DFT results

Calculations on a neutral Y vacancy in Y7Rh2Te2 (Imm2) (Y-rich) with r²SCAN yield a formation energy E_f of 1.93 eV. Calculations on TiVCoHg (P4/nmm) with r²SCAN yield a largest atomic magnetic moment of 1.37 μ_B, a magnetic polarization J of 0.30 T, an absolute DOS spin polarization at EF of 30 % and an energy gain of the FM state over the most stable alternative spin configuration of 4 meV per magnetic atom. Calculations on PdAu6Tl (I4/mmm) with r²SCAN yield a density of 17.25 g/cm3, an atomization energy per atom of 3.37 eV atom⁻¹ and a density of states at the Fermi level of 0.282 per eV per atom. With the study of a defect in HSE06 (with r2SCAN's lattice and size correction), we obtain for an O-site vacancy in ordered Ge0.875Si0.125O2 (P2) a HSE06 donor ionization energy of 3.76 eV and a depth of the deepest anion vacancy level from the nearest band edge (HSE06) of 1.98 eV.